We ran DFT (PBEsol) on FeNbO4 (Cmmm) (remark: not the ground state) and found that its magnetization M is 0.82 μB per atom.
When Fe₃Ni₅Zn₂ (P4/mmm) (+2.25% shear strain between [100] and [001]) is calculated with DFT (PBE), the magnetization M is 1.02 μB per atom.